Computed values

Calculations on BaCuAl (Pnma) with r2SCAN meta-GGA yield a ρλ product along the least favorable axis of 78.2 ×10⁻¹⁶ Ω m².

With r2SCAN meta-GGA, we obtain for Au2Pd6Y (P42/mnm) a ρλ product along the least favorable axis of 22.7 ×10⁻¹⁶ Ω m².

With r2SCAN meta-GGA, we obtain for Fe3Ni2Rh3 (Immm) a ρλ product along the least favorable axis of 17.7 ×10⁻¹⁶ Ω m² and a transport spin polarisation of 85 %.

With r2SCAN meta-GGA, we obtain for As4AuPt3Sr2 (P-4m2) a ρλ product along the least favorable axis of 45.5 ×10⁻¹⁶ Ω m².